Calculations on the reaction [C6H4N3]* + MoO2Cl2 → Cl* + [C6H4N3]MoO2Cl at a full inhibitor layer of benzotriazole (bound by benzotriazole + OH* → C6H4N3* + H2O; 2.1 per nm²), less one molecule per cell, on a-SiO2 (4.1 OH/nm²) (lateral cell area: 1.45 nm²) with HSE06-D3(BJ)//r2SCAN+rVV10 (remark: not checked against measurements; an unconfirmed saddle; one patch of a glass that a learned potential made; the reference layer relaxed to a lower form; the slab has a lower form) yield an E_TS relative to the separated reactants of 0.68 eV and an activation energy E_a referenced to the adsorbed state of 1.51 eV. With HSE06, we obtain for a Mo_i center in monoclinic HfO2 (net magnetization 2 μB (q = +4), 1 μB (q = +3)) (remark: the spin is unsure; an unsure charge correction; such values missed their lab check) a relaxation energy in charge state +4, from the equilibrium geometry of charge state +3 of 0.84 eV, a Huang–Rhys factor in charge state +4, starting from the geometry of charge state +3 of 19, an effective phonon energy at charge +4, +4/+3 configuration coordinate of 36 meV, a relaxation energy in charge state +3, from the equilibrium geometry of charge state +4 of 0.85 eV, a Huang–Rhys factor in charge state +3, starting from the geometry of charge state +4 of 19 and an effective phonon energy at charge +3, +4/+3 configuration coordinate of 36 meV. Calculations on the exit-channel complex of the gas-phase WF6 + SiH3 → WF5 + SiH3F abstraction (S = 1/2) with ωB97X-D3(BJ) yield a W–F distance (bond broken in the reaction) of 2.23 Å, a W–F Mayer BO (bond cleaved in the reaction) of 0.24, a r_Si–F (bond formed during the reaction) of 1.67 Å and a MBO of the Si–F bond that forms in the reaction of 0.80. With rev-vdW-DF2, we obtain for adsorbed WCl5 on bare Co(0001) (molecularly adsorbed at 1.19 per nm²) (remark: the same calculation in r2SCAN+rVV10 missed its lab check) an adsorption energy E_ads (negative = exothermic) of -3.89 eV. Calculations on Se on P's site in free-standing monolayer phosphorene with HSE06 (remark: not checked against measurements) yield a formation energy when neutral (from solid Se and black P) of 1.06 eV and a formation energy when neutral (with P from the monolayer itself and the rest from the elements) of 1.07 eV. Calculations on Al-V co-doped m-ZrO2 (P21/c), 9.38 cat% Al and 9.38 cat% V (fully relaxed, single Zr26Al3V3O64 SQS) with r2SCAN+rVV10 yield a Z*(Al), mean of 3.32 e, a Z*(Zr), mean of 5.35 e, a Z*(V), mean of 5.40 e and a Z*(O), mean of -2.58 e. Calculations on an H that isn't a hydroxyl's at interstitial H (charge 0; with a neutral H atom or a hole on O) in amorphous InGaZnO4 (cooled at 3 K/ps) with HSE06 on r2SCAN geometries (remark: a learned potential made the glass; such forms are almost never the stable ones; most sites ionize in HSE06) yield an average isotropic ¹H HFCC for 13 sites of 971 MHz, a lowest ¹H A_iso among 13 sites of 767 MHz, an isotropic part of the ¹H hyperfine tensor (highest value among 13 sites) of 1210 MHz, a 1σ scatter of the ¹H Fermi contact coupling over 13 sites of 134 MHz, an isotropic ¹H hyperfine coupling (mean over the 3 sites where it's bonded to 1 Ga and 1 Zn) of 968 MHz and an isotropic ¹H hyperfine coupling (mean over the 3 sites where it's bonded to 1 Zn) of 1036 MHz. Calculations on the reaction Hf-O + NH3 → Hf-NH2 + H-O of one molecule with one Hf-O bond in a-HfSiO4 (single reaction site picked for a low TS: breaking bond 1.93 Å, first shell of attacked Hf 6 O, first shell of leaving O 2 Hf, angle at leaving atom 144°) with transition-state theory on r2SCAN+rVV10 (remark: not checked against measurements; a learned potential made the glass; other bonds change too; includes the molecule's move from another atom, where it may react more easily; the attacked bond doesn't fully break; no tunnelling or back reaction) yield a log10(A/s⁻¹) at 25 °C (ZPE term included in A) of 15.0, a log10(A/s⁻¹) at 400 °C (ZPE term included in A) of 13.8 and a log10(A/s⁻¹) at 900 °C (ZPE term included in A) of 13.5. With transition-state theory on RPBE with PBEsol's prefactor, we obtain for a single Ti adatom at an A step (with a square microfacet) of Ru(0001) (remark: the same calculation in r2SCAN+rVV10 missed its lab check on barriers) a hop-over (roll-over) step-descent rate per path at 25 °C of 380 s⁻¹, a hop-over (roll-over) step-descent rate per path at 100 °C of 36000 s⁻¹, a hop-over (roll-over) step-descent rate per path at 250 °C of 6.7e+06 s⁻¹ and a hop-over (roll-over) step-descent rate per path at 400 °C of 1.2e+08 s⁻¹. Calculations on an Ag_i center in β-Si3N4 in P63/m, #176 (net magnetization 0 μB (q = -1), 1 μB (q = -2)) with DD-r2SCAN (remark: one charge is never the lowest (negative U); from an extrapolated curve; such values missed their lab check) yield a relaxation energy in charge state -2, from the equilibrium geometry of charge state -1 of 2.67 eV and a Huang–Rhys factor in charge state -2, starting from the geometry of charge state -1 of 57. Calculations on clean c-TaN(100) substrate, distorted, after O3 adsorption (coverage 0.65 per nm², reacted: split into 3 × O (on Ta), 2 O-O bonds opened) with vdW-DF2 (remark: the same calculation in r2SCAN+rVV10 missed its lab check; the product may have another structure in this method; the thin slab distorts; the surface is metastable, as it has a lower form; other products may be lower) yield an adsorption energy with surface reaction, referenced to the gas-phase molecule (exothermic negative) of -17.26 eV. With transition-state theory on r2SCAN-D4//PBE0-D3(BJ) with Lindemann falloff, we obtain for the gas-phase reaction Ta((CH3)3CN)(N(CH3)2)3 → TaH((CH3)3CN)(N(CH3)2)2 + CH3NCH2 (remark: the same calculation in ωB97M-V missed its lab check on main-group rates; the saddle lies below the separated products) a log10 of the pressure-dependent rate constant in s⁻¹ at 300 °C and 100 Pa of N2 of -3.7. Calculations on the gas-phase reaction RhCl3 → RhCl2 + Cl with a collision-limit estimate on r2SCAN-D4//PBE0-D3(BJ) with Lindemann falloff (remark: not checked against measurements; a ground state's spin is unsure; the products need a change of spin) yield a log10 of an upper bound on the rate constant in s⁻¹ at 300 °C, in 100 Pa of N2 of -8.3. With r2SCAN+rVV10, we obtain for the etch step (*C)3Si(OH) + HF(g) + H2O(g) → (*C)2SiF(OH) + *CH + H2O(g) (HF breaking the Si-C back bond, with H2O as the proton's relay) on 4H-SiC(0001), with one OH on each top Si atom (0.98 nm² cell) (remark: on the hexagonally stacked one of this polytype's two terraces) a final-state length of the newly formed Si–F bond of 1.60 Å and a final-state length of the newly formed C–H bond of 1.08 Å. With LDA, we obtain for a bilayer of H-WSTe (Te-W-S from the bottom) on MoSe2 sliding from AbA BcB to AbA CaC stacking (anion positions in capital letters, lowest plane first, strained to remove the lattice mismatch) (remark: not checked against measurements; the LDA lacks long-range dispersion) an AbA CaC interlayer binding energy of 13.78 meV/Å². Calculations on bis(ethylcyclopentadienyl)ruthenium adsorbed on a full inhibitor layer of bis(dimethylamino)dimethylsilane (bound by SiMe2(NMe2)2 → SiC4H12N* + C2H6N*; 1.3 per nm²), less one molecule per cell, on W (110), bare (lateral cell area: 1.48 nm²) with transition-state theory on r2SCAN+rVV10 (remark: not checked against measurements; with estimated vibrations) yield an E_a(molecular desorption, 250 °C) in the Arrhenius rate law of 3.51 eV, a log₁₀ of the Arrhenius prefactor for desorption of the intact molecule, in s⁻¹, at 250 °C of 18.7, a log10 of the rate coefficient for molecular desorption in s⁻¹ at 150 °C of -23.2, a log10 of the rate coefficient for molecular desorption in s⁻¹ at 250 °C of -15.1 and a log10 of the rate coefficient for molecular desorption in s⁻¹ at 350 °C of -9.7.